DFT results

| Formula | Space group | System | Theory | Remark | Result |
|---|---|---|---|---|---|
| PdSeO3 | - | neutral Se vacancy in a sheet, 40-atom cell, from the pure elements | AM05 | doubtful: it includes the strain energy of another functional's geometry | formation energy E_f 1.9 eV |
| Ir3Co4Pt | P4mm | - | r²SCAN | - | net spin moment 1.2 μB/atom |
| rhombohedral CuGaO6Sn2 | R3, no. 146 | Bi(Sn) (site 2 of 2), 1 in 8 | BEEF-vdW | - | density of states within about 0.4 eV of the Fermi energy 0.472 states/eV per atom |
| tetragonal NbRu5Ti4 (1 1 0) surface | P4/mmm, no. 123 | 4.3 Å film | BLYP | - | work function Φ 3.7 eV |